DFT results

cassiterite (SnO$_2$), F-for-O substitution complexed with a Zn-for-Sn substitution ($\mathrm{F_{O}}$–$\mathrm{Zn_{Sn}}$) by HSE06 hybrid DFT (remark: shallow levels aren't counted) -> highest stable charge state 1 e, most negative thermodynamically stable charge state -1 e
Zn$_2$Sr$_2$As$_3$ (space group C2/m, no. 12), (001) surface, Sr-terminated, with As beneath, from the bulk band edges by HSE06 hybrid DFT -> electron affinity (EA) 2.67 eV
Y7Au2Te2 (space group Imm2), (010) surface, ending in half a plane of YTe2 over Y by r2SCAN meta-GGA -> work function Φ 3.52 eV
HgCd4O5 (space group C2/m), (31-2) surface, ending in HgCd4O5 over HgCd4O5 by r2SCAN meta-GGA -> outward displacement of the outermost Cd atoms relative to the slab centre -0.01 Å
Be2Si2As3P (space group C2), Nb on Si's site by r2SCAN with HSE06 band edges -> (1+/0) CTL above the VBM 0.47 eV, (1+/0) CTL below the CBM 1.13 eV, (0/1−) CTL above the VBM 1.24 eV, (0/1−) CTL below the CBM 0.36 eV
Al2Si2O7 (space group C2/c), B on Si's site by r2SCAN with HSE06 band edges (remark: further charges may be stable) -> number of singly occupied orbitals in the 0 charge state 1, number of singly occupied orbitals in the -1 charge state 0.00
hexagonal La2O3 (space group P-3m1), Ge on La's site next to Hf on La's site by HSE06 hybrid DFT (remark: the host may rearrange around Ge_La–Hf_La(0)) -> (2+/0) CTL above the VBM 3.30 eV, (2+/0) CTL below the CBM 2.01 eV
BaSi6ON8 (space group Imm2), (010) surface, ending in 2 N over N, from the bulk band edges by r2SCAN meta-GGA -> electron affinity (EA) 1.40 eV
ZnBeSi$_2$As$_4$ (space group I-4, no. 82), Si-on-Be antisite ($\mathrm{Si_{Be}}$), under the most favorable growth conditions for the defect by r2SCAN with HSE06 band edges (remark: further charges may be stable) -> formation energy at the VBM for charge state +2 -0.30 eV, formation energy at the VBM for charge state +1 0.82 eV, formation energy at the VBM for charge state 0 2.24 eV
diamond cubic Si (space group Fd-3m, no. 227), substitutional In atom complexed with a substitutional Se atom ($\mathrm{In_{Si}}$–$\mathrm{Se_{Si}}$) by HSE06 hybrid DFT (remark: shallow levels aren't counted) -> highest stable charge state 1 e, most negative thermodynamically stable charge state 0 e
BeGeSb2 (space group I-42d), (110) surface, ending in Sb over BeGe, from the bulk band edges by HSE06 hybrid DFT -> electron affinity (EA) 4.33 eV
Zn3BeO4 (space group Pmn21), O vacancy, site 4b at 0.22 0.68 0.6 by r2SCAN with HSE06 band edges (remark: further charges may be stable) -> no-phonon line energy for electron trapping by the defect in charge state +1 1.81 eV, d$_{FC}$ (electron capture, initial charge state +1) 1.11 eV, average phonon energy ⟨ħω⟩ for electron trapping at a defect of charge +1 38 meV, Huang–Rhys factor S (lower bound, electron capture, q = +1) 29.0, classical ΔE$_b$ for nonradiative electron capture at charge +1 0.11 eV, emission peak energy for radiative electron capture in charge state +1 0.71 eV
FeTi$_2$P$_3$O$_{12}$ (space group R-3c, no. 167), (10-11) surface, terminated by a half-occupied layer of PO$_2$, with O beneath by r2SCAN meta-GGA -> site-projected magnetic moment of the outermost Fe atoms 3.38 Bohr magnetons
IrSrP (space group P2$_1$3, no. 198), (110) surface, terminated by a half-occupied layer of Sr, with IrSrP beneath by r2SCAN meta-GGA -> isotropic surface stress f (tensile positive) 0.6 N/m
BeGeP2 (space group I-42d), Be vacancy by r2SCAN with HSE06 band edges (remark: further charges may be stable) -> (2+/1+) CTL above the VBM 0.18 eV, (2+/1+) CTL below the CBM 1.43 eV, (1+/1−) CTL above the VBM 0.53 eV, (1+/1−) CTL below the CBM 1.09 eV, (1−/2−) CTL above the VBM 0.95 eV, (1−/2−) CTL below the CBM 0.67 eV
chalcopyrite ZnSiP2 (space group I-42d), Si on Zn's site, in the growth that favours it most by r2SCAN with HSE06 band edges -> formation energy at the VBM for charge state +2 -1.17 eV, formation energy at the VBM for charge state +1 0.13 eV, formation energy at the VBM for charge state 0 2.05 eV, formation energy at the VBM for charge state -1 4.20 eV, formation energy at the VBM for charge state -2 6.80 eV